First-principles data

* ordered Al₀.₇₅In₀.₂₅Se in Pm3̄m, no. 221: r²SCAN+SOC density of states N(E) averaged over approximately E_F ± 0.4 eV 0.413 states/eV per atom, E_mix (ref. InSe and AlSe, both Fm3̄m) 42.33 meV atom⁻¹
* Rh₂AuTi₃ in P4/mmm, no. 123: DFT (LDA) density of states N(E) averaged over approximately E_F ± 0.2 eV 1.292 states/eV per atom, largest on-site spin moment 0.000 μ_B
* GaIn₂N₂As in P3m1, no. 156: DFT (LDA) density of states N(E) averaged over approximately E_F ± 0.2 eV 0.206 states/eV per atom
* Cs2FBr in R-3m: hybrid DFT (HSE06) theoretical direct band gap 5.567 eV